Simulation summary

Within rVV10, Ti2Cu2InGa (P-6m2) (on the lattice of Ti2Pd2InGa) is found to have a DOS near E_F (about ±0.2 eV) of 0.889 states/eV per atom.
Within rVV10, Mo2SSe2Te (P3m1) (on the lattice of Hf2SSe2Te) is found to have a lowest zone-centre optic mode frequency (negative when imaginary) of 11.79 cm-1.
Hf2FePd9 (P-3m1, trigonal) was studied in DFT-PBEsol (remark: not the ground state), where its ΔH_mix relative to FePd3 (Pm-3m) and HfPd3 (Pm-3m) equals -5.540 meV/atom, its Poisson's ratio from the Hill-averaged bulk and shear moduli equals 0.303, its polycrystalline longitudinal sound velocity equals 5.050 km s⁻¹, its transverse sound velocity v_t of the polycrystalline aggregate equals 2.685 km s⁻¹ and its Debye temperature from elastic wave velocities equals 361.8 K.
Within TPSSh, Mg2CdHgZn2Te6 (P2, monoclinic) (+2.4% (001) biaxial strain) is found to have a calculated band-gap energy of 0.89 eV.
Within PET-OMAD-S (machine-learned potential), In3P2As (C222) is found to have a Debye temperature from elastic wave velocities of 269.2 K.
Na2ScO6Br (R-3) (on the lattice of Na2ScO6I) was studied in DFT-PBEsol (remark: without LO-TO splitting), where its highest phonon wavenumber at q = 0 (without LO–TO splitting) equals 656 cm-1.
Within HLE17, TiWS2Te2 (P-6m2, hexagonal) is found to have a magnetic moment per atom of 0.02 μB/atom.
Within DD-r²SCANH, tetragonal GeS2 (I-42d) (on the lattice of SiS2) is found to have a calculated smallest direct gap of 4.178 eV.